formula & case & theory & remark & result \\
\hline
GaN(0001) with 75% of a monolayer of Cl, counted per top Ga atom & one impact of a neutral 15 eV Ar atom, incident along the normal, on a line that passes 1.42 Å from Cl 1.8 Å above the top and 0.16 Å from Ga 0.1 Å below the top, slab at 0 K, depths below the host's highest atom, negative above it & r²SCAN molecular dynamics & one trajectory, not a mean & potential energy change at 46.4 fs 5.75 eV; potential energy change at 63.1 fs 6.12 eV; potential energy change at 127.7 fs 8.09 eV; potential energy change at 150.1 fs 6.50 eV; potential energy change at 169.8 fs 6.60 eV; potential energy change at 209.1 fs 5.98 eV \\
α-cristobalite SiO$_2$(101) slab with single (Q3) silanols at a coverage of 4.9 nm⁻² & C atom (in C6H6N; bonded to H and 2 C; one of 5 alike) of the adsorbed product of the step OH* + aniline → NHPh* + H2O, coverage 0.61 per nm² & HSE06 ΔSCF on r²SCAN+rVV10 geometries & not checked against measurements; the product may have lower forms & core-level C 1s binding-energy shift (relative to C bonded to H and 2 C in gaseous aniline, C-C 1.39 to 1.40 Å) 0.05 eV \\